Simulation summary

Formula; Space group; Method; Result
BaSrSbI; No. 160; r²SCAN+rVV10+SOC; me* 0.39 mₑ
Mg2CuAlS4; No. 121; PET-OMat-S (machine-learned potential); "G_VRH 25.78 GPa; modulus of elasticity (Hill average) 68.37 GPa; elastic constant C11 86.41 GPa; elastic constant C12 54.39 GPa; elastic constant C13 54.44 GPa; elastic constant C33 90.07 GPa"